When Si2 Sn1(101) surface [I4_1/amd] (4.0 Å slab, dangling bonds saturated with H) is calculated with PBE0, the EA is 2.83 eV. We ran DFT-LDA on zinc-blende aluminum nitride(110) surface (6.2 Å slab) and found that its EA is 3.27 eV. When AlN (phase not stated) is measured, the electron affinity is 1.9 eV (clean surface, approximate).